PBEsol gives Cd₃InO₆Sc in R3m a calculated widest gap near the Fermi level of 0.388 eV and a calculated gap between filled and empty levels of 0.388 eV.
HSE06 predicts that the point defect Oᵢ⁰ in calcium aluminum silicon nitride (CaAlSiN₃) in P2₁ (supercell size: 36 atoms) has a calculated widest gap near the Fermi level of 5.024 eV and a calculated gap between filled and empty levels of 5.024 eV. Experimentally, undoped CaAlSiN3 (orthorhombic, Cmc21) has a band gap of 4.91 eV.